First-principles data

[v2-sregTM] V4Al5 [I4/mmm], (001) surface, 3.5 Å film: density of states within about 0.2 eV of the Fermi energy = 1.121 states/eV per atom
[HSE06] IrFe7 [#139], (100) surface, 6.0 Å film: density of states within about 0.2 eV of the Fermi energy = 0.355 states/eV per atom, max. atomic spin moment m_s = 3.317 Bohr magnetons